First-principles data

We ran r2SCAN+rVV10 on C10H10OS (P-1) and found that its occupation n_3p per S atom is 4.0 and its VBM-referenced center of mass of the occupied S 3p partial DOS is -2.01 eV.